{"compound": "La₂Mg₃Ge₃", "space_group": "P6̄m2, #187", "system": "nonmagnetic calculation", "method": "DFT (r2SCAN)", "ρ [g/cm³]": 4.59, "cohesive energy (E_coh) [eV atom⁻¹]": 3.69, "density of states at the Fermi energy [per eV per atom]": 0.058}
{"compound": "La₂VTe₄", "space_group": "P2₁/c, #14", "method": "r2SCAN+rVV10", "ρ [g/cm³]": 6.06, "energy relative to competing phases [meV per atom]": 100, "cohesive energy (E_coh) [eV atom⁻¹]": 4.77}
{"compound": "Fe₂Au₅As₃", "space_group": "Pmn2₁, #31", "method": "r2SCAN+rVV10", "ρ [g/cm³]": 13.56, "energy relative to competing phases [meV per atom]": 53, "cohesive energy (E_coh) [eV atom⁻¹]": 3.83, "density of states at the Fermi energy [per eV per atom]": 0.25}
{"compound": "Na₁₀CaIn₈TiS₂₀", "space_group": "P2, #3", "method": "hybrid DFT (HSE06)", "ρ [g/cm³]": 3.72, "energy relative to competing phases [meV per atom]": 12}
{"compound": "ScPtAl", "space_group": "I4mm, #107", "method": "DFT (r2SCAN)", "ρ [g/cm³]": 8.56, "energy relative to competing phases [meV per atom]": 285, "cohesive energy (E_coh) [eV atom⁻¹]": 5.38, "density of states at the Fermi energy [per eV per atom]": 0.49}
{"compound": "ZrB₈", "space_group": "C2/m, #12", "method": "DFT (r2SCAN)", "ρ [g/cm³]": 3.96, "energy relative to competing phases [meV per atom]": 135, "cohesive energy (E_coh) [eV atom⁻¹]": 6.35, "density of states at the Fermi energy [per eV per atom]": 0.13}
{"compound": "CsRb₃CaCr₃Br₆Cl₆", "space_group": "P1, #1", "method": "r2SCAN+rVV10", "ρ [g/cm³]": 3.67, "energy relative to competing phases [meV per atom]": 18, "cohesive energy (E_coh) [eV atom⁻¹]": 3.51}
{"compound": "Mg2P2O6·10H2O", "space_group": "Cm", "method": "r2SCAN+rVV10", "ρ [g/cm³]": 1.99, "energy relative to competing phases [meV per atom]": 58, "cohesive energy (E_coh) [eV atom⁻¹]": 4.03}
{"compound": "GaSbSe3", "space_group": "P21/c", "system": "no spin", "method": "r2SCAN+rVV10", "ρ [g/cm³]": 5.19, "cohesive energy (E_coh) [eV atom⁻¹]": 3.17}
{"compound": "AgIn₄As₃", "space_group": "P3̄m1, #164", "method": "r2SCAN+rVV10", "ρ [g/cm³]": 6.22, "energy relative to competing phases [meV per atom]": 225, "cohesive energy (E_coh) [eV atom⁻¹]": 2.93, "density of states at the Fermi energy [per eV per atom]": 0.19}
{"compound": "Ni₄Bi₂S", "space_group": "P2₁, #4", "method": "r2SCAN+rVV10", "ρ [g/cm³]": 10.01, "cohesive energy (E_coh) [eV atom⁻¹]": 4.01, "density of states at the Fermi energy [per eV per atom]": 0.561}
{"compound": "Mn₃CuAl₂Ge₂", "space_group": "P4̄m2, #115", "method": "DFT (r2SCAN)", "ρ [g/cm³]": 6.48, "energy relative to competing phases [meV per atom]": 78, "cohesive energy (E_coh) [eV atom⁻¹]": 3.71, "density of states at the Fermi energy [per eV per atom]": 0.28}